Simulation summary

Compound & Symmetry & Functional & Result & expt. \\
\hline
CaGeO3 perovskite & Pnma & r²SCAN & clamped-ion dielectric permittivity ε(∞) 4.08; lowest Γ-point optical vibrational wavenumber 150 1/cm; highest zone-centre phonon wavenumber with the longitudinal-optical (LO) correction 793 1/cm; mean polar phonon frequency 270 1/cm & - \\
Li2HgSe2 & C2/m & r²SCAN & clamped-ion dielectric permittivity ε(∞) 5.78 & - \\
Bi4Te2O9Br2 & P4mm & r²SCAN & clamped-ion dielectric permittivity ε(∞) 6.04 & - \\
HfBa2O4 & Pnma & r²SCAN & clamped-ion dielectric permittivity ε(∞) 3.14; lowest Γ-point optical vibrational wavenumber 21 1/cm; highest zone-centre phonon wavenumber with the longitudinal-optical (LO) correction 722 1/cm & - \\
CaSiF6 & Fm-3m & r²SCAN & clamped-ion dielectric permittivity ε(∞) 1.78; lowest Γ-point optical vibrational wavenumber -34 1/cm; highest zone-centre phonon wavenumber with the longitudinal-optical (LO) correction 836 1/cm & - \\
LuGeF7 & P2_1 & r²SCAN & clamped-ion dielectric permittivity ε(∞) 2.23; lowest Γ-point optical vibrational wavenumber 71 1/cm; highest zone-centre phonon wavenumber with the longitudinal-optical (LO) correction 695 1/cm & - \\
Na3LiBe2F8 & C2/c & r²SCAN & clamped-ion dielectric permittivity ε(∞) 1.85; lowest optic-mode frequency ω_opt,min 63 1/cm; highest zone-centre phonon wavenumber with the longitudinal-optical (LO) correction 983 1/cm; dielectric factor 1/ε∞ − 1/ε0 in the Fröhlich coupling 0.419 & - \\
RuAsP & Pmn21 & r²SCAN & clamped-ion dielectric permittivity ε(∞) 18.57 & - \\
Bi2TlCsS4 & R-3m & r²SCAN & clamped-ion dielectric permittivity ε(∞) 9.19 & - \\
Sr2Rb4Sb2O & I4/mmm & GGA-PBEsol & clamped-ion dielectric permittivity ε(∞) 7.62; lowest Γ-point optical vibrational wavenumber -23 1/cm; highest zone-centre phonon wavenumber with the longitudinal-optical (LO) correction 362 1/cm & - \\
WTaTlO6 & Imma & r²SCAN & clamped-ion dielectric permittivity ε(∞) 5.28; lowest Γ-point optical vibrational wavenumber -155 1/cm; highest zone-centre phonon wavenumber with the longitudinal-optical (LO) correction 967 1/cm & - \\
La2O2Te & I4/mmm & r²SCAN & clamped-ion dielectric permittivity ε(∞) 6.17; lowest Γ-point optical vibrational wavenumber 72 1/cm; highest zone-centre phonon wavenumber with the longitudinal-optical (LO) correction 522 1/cm & - \\
HfSrCs2O4 & Pc & r²SCAN & clamped-ion dielectric permittivity ε(∞) 2.90; lowest Γ-point optical vibrational wavenumber 35 1/cm; highest zone-centre phonon wavenumber with the longitudinal-optical (LO) correction 740 1/cm & - \\
Tl9SbTe3S3 & P1 & r²SCAN & clamped-ion dielectric permittivity ε(∞) 13.68 & - \\
Hg2CaB6O12 & C2 & HSE06 & clamped-ion dielectric permittivity ε(∞) 2.77 & - \\
CaI3(SCN) & P-1 & r²SCAN & clamped-ion dielectric permittivity ε(∞) 5.23 & - \\
KH2F3 & Immm & r²SCAN & clamped-ion dielectric permittivity ε(∞) 1.65; lowest Γ-point optical vibrational wavenumber 9 1/cm; highest zone-centre phonon wavenumber with the longitudinal-optical (LO) correction 2775 1/cm; mean polar phonon frequency 9 1/cm & - \\
AlBe2LiS4 & I-4 & r²SCAN & clamped-ion dielectric permittivity ε(∞) 4.55; lowest Γ-point optical vibrational wavenumber 179 1/cm; highest zone-centre phonon wavenumber with the longitudinal-optical (LO) correction 607 1/cm; mean polar phonon frequency 437 1/cm & - \\
ZrO2 & P-43m & r²SCAN & clamped-ion dielectric permittivity ε(∞) 5.17; lowest Γ-point optical vibrational wavenumber -107 1/cm; highest zone-centre phonon wavenumber with the longitudinal-optical (LO) correction 722 1/cm & ZrO2 (tetragonal, P42/nmc): electronic permittivity 4.9 (orientation average) \\
WY2O6 & P2_12_12_1 & r²SCAN & clamped-ion dielectric permittivity ε(∞) 4.31; lowest Γ-point optical vibrational wavenumber 72 1/cm; highest zone-centre phonon wavenumber with the longitudinal-optical (LO) correction 848 1/cm; mean polar phonon frequency 220 1/cm & - \\
InTlBr2 & Fm-3m & r²SCAN & clamped-ion dielectric permittivity ε(∞) 6.39 & - \\
zircon-type VLuO4 & I4_1/amd & r²SCAN & clamped-ion dielectric permittivity ε(∞) 4.14; lowest optic-mode frequency ω_opt,min 97 1/cm; highest zone-centre phonon wavenumber with the longitudinal-optical (LO) correction 972 1/cm; width of the negative-permittivity region between 770 and 1250 cm⁻¹ 116 1/cm & - \\
Li3AlF6 & Fm-3m & r²SCAN & clamped-ion dielectric permittivity ε(∞) 1.93 & - \\
BiTlTe2 & R-3m & r²SCAN & clamped-ion dielectric permittivity ε(∞) 23.30 & - \\
Li2Si7O15 & Aem2 & r²SCAN & clamped-ion dielectric permittivity ε(∞) 2.33 & - \\
WSI & F-43m & r²SCAN & clamped-ion dielectric permittivity ε(∞) 8.17; lowest Γ-point optical vibrational wavenumber 87 1/cm; highest zone-centre phonon wavenumber with the longitudinal-optical (LO) correction 435 1/cm; dielectric factor 1/ε∞ − 1/ε0 in the Fröhlich coupling 0.0037 & - \\
WNbLiO6 & R3 & HSE06 & clamped-ion dielectric permittivity ε(∞) 4.65; lowest Γ-point optical vibrational wavenumber 124 1/cm; highest zone-centre phonon wavenumber with the longitudinal-optical (LO) correction 1016 1/cm & - \\
Cs2Y2W3O13 & P63/mmc & r²SCAN & clamped-ion dielectric permittivity ε(∞) 2.85; lowest Γ-point optical vibrational wavenumber -76 1/cm; highest zone-centre phonon wavenumber with the longitudinal-optical (LO) correction 1001 1/cm & - \\
KAsF6 & P3m1 & r²SCAN & clamped-ion dielectric permittivity ε(∞) 1.85 & - \\
W2Na2O7 & Cmce & r²SCAN & clamped-ion dielectric permittivity ε(∞) 3.09; lowest Γ-point optical vibrational wavenumber 33 1/cm; highest zone-centre phonon wavenumber with the longitudinal-optical (LO) correction 985 1/cm & - \\
ScHgCsS3 & Cmcm & r²SCAN & clamped-ion dielectric permittivity ε(∞) 5.51 & - \\
Hf3Cl10 & P-1 & r²SCAN & clamped-ion dielectric permittivity ε(∞) 4.13 & - \\